{"compound": "zinc-blende GaAs", "space_group": "F-43m", "system": "O on As's site next to O on As's site, charge +2, C2v symmetry, atom: one of the defect's two O, with 3 Ga as neighbours", "method": "r²SCAN", "single-atom (Einstein) wavenumber (stiffest axis, with all other atoms held) [cm-1]": 409, "single-atom (Einstein) wavenumber (middle axis, with all other atoms held) [cm-1]": 381, "single-atom (Einstein) wavenumber (softest axis, with all other atoms held) [cm-1]": 266}
{"compound": "cubic diamond (carbon)", "system": "substitutional O atom complexed with a substitutional Mg atom, charge 0, C1 but nearly Cs symmetry, atom: the defect's O, with 2 C and 1 Mg as neighbours", "method": "r²SCAN", "remark": "the ground state's spin is unsure; a nearby empty level may soften the modes too much", "single-atom (Einstein) wavenumber (stiffest axis, with all other atoms held) [cm-1]": 913, "single-atom (Einstein) wavenumber (middle axis, with all other atoms held) [cm-1]": 798, "single-atom (Einstein) wavenumber (softest axis, with all other atoms held) [cm-1]": 565}
{"compound": "hafnium(IV) silicate", "space_group": "I41/amd", "system": "O-site vacancy complexed with Al on the Si site, charge +1, Cs symmetry, atom: the defect's Al, with 4 O as neighbours", "method": "r²SCAN", "single-atom (Einstein) wavenumber (stiffest axis, with all other atoms held) [cm-1]": 694, "single-atom (Einstein) wavenumber (middle axis, with all other atoms held) [cm-1]": 522, "single-atom (Einstein) wavenumber (softest axis, with all other atoms held) [cm-1]": 341}
{"compound": "zirconium(IV) silicate", "space_group": "I41/amd", "system": "H at an interstitial site complexed with F on the O site, charge 0, C1 symmetry, atom: the defect's F, with 1 H, 1 Si, 2 Zr and 4 O as neighbours", "method": "r²SCAN", "single-atom (Einstein) wavenumber (stiffest axis, with all other atoms held) [cm-1]": 385, "single-atom (Einstein) wavenumber (middle axis, with all other atoms held) [cm-1]": 358, "single-atom (Einstein) wavenumber (softest axis, with all other atoms held) [cm-1]": 317}